Computed values

Within HSE06-D3(BJ)//r2SCAN+rVV10, the reaction GeH4(g) → GeH3* + H* (dissociative adsorption) at the two atoms of one dimer (bare Si and bare Si) on clean Si(001)-2x1 with its in-plane lattice constant changed by +1.5% (lateral cell area of 2.44 nm²) (remark: r2SCAN+rVV10 missed its lab check on barriers) is found to have an activation barrier (from the adsorbed state) of 0.36 eV, a transition-state energy (relative to the separated reactants) of -0.24 eV, a reverse barrier of 2.20 eV and an overall barrier (largest rise from any state to a later one) of 0.36 eV. The reaction MoOF3* + H2 → MoHF3(OH)* on surface-methylated a-SiO2 mimicking SiOCH (per nm²: 2.8 Si-CH3, 1.4 OH) with O-MoOF3* grafted by reaction of MoOF4 at O-H* (byproduct HF) (slab cell with a surface area of 1.45 nm²) was studied in optB88-vdW//r2SCAN+rVV10 (remark: not checked against measurements; one patch of a glass that a learned potential made; the adsorbed and transition states count from slightly different forms of the surface; the reference surface relaxed to a lower form; the slab may have a lower form), where its activation barrier (from the adsorbed state) equals 2.19 eV.